First-principles data

We ran r2SCAN+rVV10 on HfSn6Te8 in R-3 and found that its sliding energy barrier is 6.61 meV Å⁻² and its sliding barrier ΔE_slide (larger value if there are two inequivalent gaps) is 6.61 meV Å⁻².

We ran DFT (r2SCAN) on the zirconium tantalum carbide ZrTa5C5 in Cm, No. 8 and found that its bulk modulus K is 266 GPa.

We ran DFT (r2SCAN) on the lithium magnesium palladium antimonide LiMgPdSb in F-43m, No. 216 and found that its V/N is 17.8 A^3/atom.

When an interstitial carbon atom in dizirconium silicide in I4/mcm, No. 140 is calculated with DFT (r2SCAN), the single-atom carbon binding energy in the host is -0.72 eV, the volume occupied by a single inserted C atom is 10.2 Å3 and the M_tot(host cell + one C atom) − M_tot(host cell) is 0.00 μ_B.

We ran DFT (r2SCAN) on PdSbAs in P213, No. 198 and found that its magnetic moment per atom is 0.00 μB per atom.

When Hf3GeN2 in P63/mmc is calculated with DFT (r2SCAN), the area fraction of {0001} facets in the Wulff shape is 4.6 %.

When trirutile-type nickel tantalate is calculated with r2SCAN+U, the magnetic moment per atom is 0.00 μB per atom.

We ran r2SCAN+rVV10 on the (0001) surface of LaGaSe2 in R-3m and found that its depth of the valence band maximum below the vacuum level in semilocal DFT is 4.63 eV and its E_vac − E_CBM (semilocal DFT) is 3.44 eV.

When the (100) face of ordered MgTe0.75S0.25 in Pmn21, No. 31 is calculated with r2SCAN+rVV10, the surface energy γ is 0.49 J m-2.

We ran DFT (r2SCAN) on intermetallic Ca3Pd2Sn2 in Pbcm, No. 57 and found that its magnetic moment per atom is 0.00 μB per atom.

When the gallium bismuth arsenide Ga4Bi3As in I-42m, No. 121 is calculated with r2SCAN+rVV10, the mass per unit volume is 7.02 g cm⁻³, the cohesive energy of the solid is 2.93 eV per atom and the electronic DOS g(E_F) is 0.01 per eV per atom.

When Na2Ba6Nb2O9(PO4)2 in P-3m1, No. 164 is calculated with DFT (r2SCAN), the magnetic moment per atom is 0.00 μB per atom.